{"formula": "PtAuBi2", "sg": "R-3m", "case": "(11-20) facet, 8.0 Å thick", "xc": "r²SCAN", "mean distance to the nearest neighbour [Å]": 2.767, "distance between the film's outermost nuclei [Å]": 6.018, "shortest distance between two atoms [Å]": 2.709}
{"formula": "MoRh4Pt4", "sg": "I4/mmm", "case": "(100) facet, 16.3 Å thick", "xc": "r²SCAN", "mean distance to the nearest neighbour [Å]": 2.676, "distance between the film's outermost nuclei [Å]": 14.89, "shortest distance between two atoms [Å]": 2.597}
{"formula": "hexagonal nickel nitride", "case": "(11-20) facet, 11.4 Å thick", "xc": "r²SCAN", "mean distance to the nearest neighbour [Å]": 1.841, "distance between the film's outermost nuclei [Å]": 10.33, "shortest distance between two atoms [Å]": 1.774}
{"formula": "Nb3Al2C", "sg": "P4132", "case": "(001) facet, 8.8 Å thick", "xc": "r²SCAN", "mean distance to the nearest neighbour [Å]": 2.280, "distance between the film's outermost nuclei [Å]": 7.988, "shortest distance between two atoms [Å]": 1.969}
{"formula": "TiMoAl4", "case": "(001) film, about 12 Å thick ({001} on the underlying tetragonal axes), with Ni for the outermost Ti", "xc": "GGA-PBEsol", "mean distance to the nearest neighbour [Å]": 2.536, "height between the outermost atoms [Å]": 9.972, "distance from a replaced site to the nearest atom of the rest of the film [Å]": 2.372}
{"formula": "Zr2MoRh", "sg": "Fm-3m", "case": "(110) facet, 4.6 Å thick", "xc": "r²SCAN", "mean distance to the nearest neighbour [Å]": 2.676, "distance between the film's outermost nuclei [Å]": 2.234, "shortest distance between two atoms [Å]": 2.667}
{"formula": "Rb3AuSn4", "sg": "Pmmn", "case": "(100) facet, 17.7 Å thick", "xc": "HSE", "mean distance to the nearest neighbour [Å]": 3.085, "distance between the film's outermost nuclei [Å]": 17.60, "shortest distance between two atoms [Å]": 2.791}
{"formula": "FeSi-type PdGa", "case": "(001) facet, 9.8 Å thick", "xc": "r²SCAN", "mean distance to the nearest neighbour [Å]": 2.543, "distance between the film's outermost nuclei [Å]": 7.988, "shortest distance between two atoms [Å]": 2.509}
{"formula": "CaBiBS4", "sg": "C2/m", "case": "2D slab, 2-layer stack", "xc": "HSE06+D3", "mean distance to the nearest neighbour [Å]": 2.139, "height between the outermost atoms [Å]": 14.47, "mean spacing of the layers [Å]": 8.309}
{"formula": "Cd6S2Se3Te", "sg": "P31m", "case": "(10-10) surface, 19.3 Å film", "xc": "HSE", "mean distance to the nearest neighbour [Å]": 2.583, "distance between the film's outermost nuclei [Å]": 17.84, "shortest distance between two atoms [Å]": 2.451}
{"formula": "CaAgGa4", "sg": "C2/m", "case": "(110) surface, 5.1 Å film", "xc": "r²SCAN", "mean distance to the nearest neighbour [Å]": 2.632, "distance between the film's outermost nuclei [Å]": 3.705, "shortest distance between two atoms [Å]": 2.509}
{"formula": "NaLi2Sb", "sg": "Fm-3m", "case": "(110) surface, 7.2 Å film", "xc": "HSE", "mean distance to the nearest neighbour [Å]": 2.833, "distance between the film's outermost nuclei [Å]": 4.815, "shortest distance between two atoms [Å]": 2.747}